First-principles data

When dissociation of adsorbed O2 into 2 adsorbed O atoms on Ru(10-15) at an O precoverage of 8.9 nm⁻² (simulation cell of 1.35 nm² in the surface plane) is calculated with RPBE//rev-vdW-DF2 (remark: the layer rearranges into a higher form than its reference, and a lower one may exist; the search may have missed a lower arrangement of the layer), the activation energy of the reverse reaction from the separately adsorbed products is 2.46 eV.

When the elementary step N2O(ad) → NO(ad) + N(ad) on acac-modified Mo(110) (ligand density 2.3 nm⁻²) (1.75 nm² cell, acac: acetylacetonate) is calculated with optB88-vdW//rev-vdW-DF2 (remark: the same calculation in rev-vdW-DF2 missed its lab check on clean surfaces' barriers; the layer has a lower arrangement that the search missed; the barrier may be too high, as the path starts above the reactants' lowest state; the layer rearranges into a higher form than its reference, and a lower one may exist), the activation energy of the reverse reaction from the separately adsorbed products is 2.68 eV and the transition-state energy referenced to the vapour-phase reactant is -2.02 eV.

When the dissociation of Si3H8* into SiH3SiH2* and SiH3* on the Si-terminated TaSi2(10-12) slab precovered by CH3 at 7.9 per nm² (simulation cell of 1.53 nm² in the surface plane) is calculated with rev-vdW-DF2 (remark: this method missed its lab check on clean surfaces' barriers; the surface itself rearranges; the layer rearranges into a higher form than its reference, and a lower one may exist; an adsorbed state may be short-lived; the layer has a lower arrangement that the search missed; counts from the reactant's rearranged layer; the top may be too high, as its layer is in a higher form than the reactant's; further bonds break past the saddle), the activation energy of the reverse reaction from the separately adsorbed products is 2.11 eV.

We ran optB88-vdW//rev-vdW-DF2 on the loss of one H atom from adsorbed BH3 to the Ir(111) surface, leaving BH2* and H*, at a chlorine precoverage of 7.8 atoms per nm² (simulation cell of 1.03 nm² in the surface plane) (remark: the same calculation in rev-vdW-DF2 missed its lab check on clean surfaces' barriers; the layer rearranges into a higher form than its reference, and a lower one may exist; an adsorbed state may be short-lived; the search may have missed a lower arrangement of the layer; the saddle is mainly another motion than the bond's breaking; further bonds break past the saddle) and found that its activation energy of the reverse reaction from the separately adsorbed products is 0.00 eV.

When the HCl* dissociation step to Cl* + H* on NiSi(111), Ni/Si termination, 6.9 Cl per nm² precoverage (simulation cell of 1.16 nm² in the surface plane) is calculated with RPBE//rev-vdW-DF2 (remark: the layer rearranges into a higher form than its reference, and a lower one may exist), the activation energy of the reverse reaction from the separately adsorbed products is 1.12 eV.

When the reaction Si2H6* + Cl* → SiH3SiH2* + HCl* on Ni-terminated δ-Ni2Si(100) (axes b < a < c) precovered with 5.7 Cl per nm² (1.05 nm² cell) is calculated with r²SCAN+rVV10//rev-vdW-DF2 (remark: the same calculation in rev-vdW-DF2 missed its lab check on clean surfaces' barriers; an adsorbed state may be short-lived; the layer rearranges into a higher form than its reference, and a lower one may exist; an adsorbate has partly split), the activation energy of the reverse reaction from the separately adsorbed products is 1.89 eV.

When the reaction SiH2I2* → SiHI2* + H* on Si-terminated Mo3Si(110) precovered with 3.0 CO per nm² (simulation cell of 1.35 nm² in the surface plane) is calculated with rev-vdW-DF2 (remark: this method missed its lab check on clean surfaces' barriers), the activation energy of the reverse reaction from the separately adsorbed products is 0.44 eV, the transition-state energy referenced to the vapour-phase reactant is -1.69 eV and the transition-state energy relative to that on the clean surface, both referenced to the gas phase is 0.08 eV.

When the SiH3Cl* → SiH3* + Cl* step on Si-terminated t-WSi2(112) at a CH3 precoverage of 4.8 nm⁻² (simulation cell of 1.24 nm² in the surface plane) is calculated with RPBE//rev-vdW-DF2 (remark: the barrier may be too high, as the path starts above the reactants' lowest state; the surface itself rearranges; the layer rearranges into a higher form than its reference, and a lower one may exist; DFT didn't follow the whole path), the activation energy of the reverse reaction from the separately adsorbed products is 1.18 eV and the transition-state energy referenced to the vapour-phase reactant is 2.53 eV.

We ran optB88-vdW//rev-vdW-DF2 on NiCl2* → NiCl* + Cl* on Si-terminated NiSi2(111) with 15.6 Si/nm² preadsorbed (simulation cell of 1.15 nm² in the surface plane) (remark: the same calculation in rev-vdW-DF2 missed its lab check on clean surfaces' barriers; an adsorbed state may be short-lived) and found that its activation energy of the reverse reaction from the separately adsorbed products is 0.42 eV.

When the reaction SiHCl3* → SiHCl2* + Cl* on Si-terminated PtSi(011) (axes b < a < c) precovered with 6.3 Cl per nm² (simulation cell of 1.58 nm² in the surface plane) is calculated with rev-vdW-DF2 (remark: this method missed its lab check on clean surfaces' barriers; the layer rearranges into a higher form than its reference, and a lower one may exist; the barrier may be too high, as the path starts above the reactants' lowest state; the surface itself rearranges), the activation energy of the reverse reaction from the separately adsorbed products is 1.48 eV.

We ran RPBE//rev-vdW-DF2 on the reaction SiH4* → SiH3* + H* on Si-terminated NbSi2(10-12) precovered with 3.9 N(CH3)2 per nm² (simulation cell of 1.53 nm² in the surface plane) (remark: the layer rearranges into a higher form than its reference, and a lower one may exist) and found that its activation energy of the reverse reaction from the separately adsorbed products is 0.46 eV and its transition-state energy relative to that on the clean surface, both referenced to the gas phase is 0.81 eV.

We ran r²SCAN+rVV10//rev-vdW-DF2 on the reaction Si2H6* + F* → SiH3SiH2* + HF* on Si-terminated IrSi(011) (axes b < a < c) precovered with 5.1 F per nm² (simulation cell of 1.57 nm² in the surface plane) (remark: the same calculation in rev-vdW-DF2 missed its lab check on clean surfaces' barriers; a bond is so stretched that an adsorbate may be little more than its pieces; the barrier may be too high, as the path starts above the reactants' lowest state; the saddle has no imaginary mode on a rigid slab; DFT didn't follow the whole path) and found that its activation energy of the reverse reaction from the separately adsorbed products is 2.49 eV.